Computed values

| Crystal | Space group | Case | Theory | Result |
|---|---|---|---|---|
| In3AlAs4 | P-43m | Sb on Al's site, an ordered alloy | HSE06 | closest antimony–arsenic distance, charge state +2 2.62 Å; Δr(Sb) from the lattice site, q = +2 0.00 Å |
| monoclinic arsenic selenide | P2₁/c, no. 14 | antimony substituting for selenium (Sb_Se), 4e position, CN = 2 (As), average neighbour distance 2.45 Å | HSE06 | closest antimony–arsenic distance, charge state -1 2.65 Å; Δr(Sb) from the lattice site, q = -1 0.40 Å |